First-principles data

According to r2SCAN, a (10-12)-oriented hexagonal BaCuP surface [P63/mmc] has a surface energy γ of 0.64 J m-2.
At the r2SCAN+rVV10 level, a (310)-oriented monoclinic RaBeSe2 surface [C2/m] (remark: perhaps lowered by a distortion) shows a surface energy γ of 0.39 J m-2.
At the r2SCAN level, a (210)-oriented orthorhombic HoIrGa surface [Pnma] shows a surface energy γ of 1.31 J m-2.
According to r2SCAN, a (10-11)-oriented hexagonal AcAlSi surface [P-6m2] has a surface energy γ of 0.92 J m-2.
At the PBE level, a (101)-oriented tetragonal HgInAs2 surface [I-42d] shows a surface energy γ of 0.13 J m-2.
According to r2SCAN+rVV10, a (001)-oriented tetragonal WOSe2 surface [P4/nbm] has a surface energy γ of 0.03 J m-2.
At the r2SCAN+rVV10 level, a (011)-oriented orthorhombic AlSbO4 surface [Pnc2] (remark: may be polar) shows a surface energy γ of 2.00 J m-2.
At the PBE level, a (001)-oriented orthorhombic Cs2Ba8Pt3Au7 surface [Amm2] shows a surface energy γ of 0.03 J m-2.
At the r2SCAN+rVV10 level, a (110)-oriented cubic Pd3Ga4Sn3 surface [Im-3m] shows a surface energy γ of 0.70 J m-2.
According to r2SCAN, a (101) slab of orthorhombic TaO(AsO4) [P212121] has a surface energy γ of 1.24 J m-2.
At the r2SCAN+rVV10 level, a (012)-oriented orthorhombic K2PdO2 surface [Immm] shows a surface energy γ of 0.82 J m-2.
At the r2SCAN level, a (10-14)-oriented rhombohedral ScThN2 surface [R-3m] shows a surface energy γ of 1.01 J m-2.
According to r2SCAN+rVV10, a (001)-oriented tetragonal Hf3Rh4Cd2 surface [I4/mmm] has a surface energy γ of 1.01 J m-2.
According to r2SCAN, a (0001)-oriented hexagonal PbTaS2 surface [P63/mmc] has a surface energy γ of 0.41 J m-2.
According to vdW-DF-cx, a (20-1)-oriented monoclinic SrSeCl surface [C2/m] has a surface energy γ of 0.18 J m-2.
According to r2SCAN, a (210)-oriented cubic Ba2HfTiO6 surface [Fm-3m] has a surface energy γ of 1.29 J m-2.